Crystal & Symmetry & System & Functional & Remark & Result \\
\hline
Be4S3O & P-43m & - & SevenNet-l3i5+D3(BJ) (machine-learned potential) & - & energy of mixing from BeS and BeO in the F-43m structure 158.5 meV/atom \\
Al4P3As & I-42m, tetragonal & +2.4% uniaxial strain along [001], other dimensions held & r2SCAN & - & mean distance to the nearest neighbour 2.399 Å; shortest distance from P to its first shell of neighbours 2.388 Å; longest distance from P to its first shell of neighbours 2.397 Å \\
MnCoPtNi & Pmmm & +0.75% biaxial strain in the (001) plane & PBEsol & - & lowest optical phonon at the zone centre (negative if imaginary) 157.8 cm⁻¹ \\
B4PAsSb2 & Amm2 & +0.75% biaxial strain in the (010) plane & WC & - & theoretical band gap 0.63 eV \\
SrCa2PbSe4 & P2/m, monoclinic & - & r2SCAN & - & static permittivity 19.0 \\
W2GaC & R3m & -1.2% biaxial strain in the (0001) plane & r2SCAN & - & lattice constant a 2.959 Å; lattice constant c 20.58 Å; density 14.35 g/cm³; mean distance to the nearest neighbour 2.287 Å; shortest distance from Ga to its first shell of neighbours 2.733 Å; longest distance from Ga to its first shell of neighbours 2.959 Å \\
RaBaSe2 & R-3m, rhombohedral & - & HSE06 & - & volume 38.1 Å³/atom \\
Tl2SCl4IBr & I4mm, tetragonal & - & MACE-MPA-0 (machine-learned potential) & - & energy of formation -0.58 eV/atom \\
K2SeCl4 & I4/mmm, tetragonal & on the lattice of K2TeCl4 & vdW-DF2 & without LO-TO splitting & top optical phonon 226 cm-1 \\
BaAl2Sn3 & P6/mmm, hexagonal & on the lattice of BaGa2Sn3 & WC & doubtful & density of states within about 0.2 eV of the Fermi level 0.493 states/eV per atom \\
Hf3N2 & R3m, rhombohedral & - & r2SCAN & - & lattice constant a 3.185 Å; lattice constant c 23.74 Å; density 13.46 g/cm³; mean distance to the nearest neighbour 2.248 Å \\
NaRbBi2Te4 & C2 & - & SG4 & - & mean electron mass 0.37 m_e \\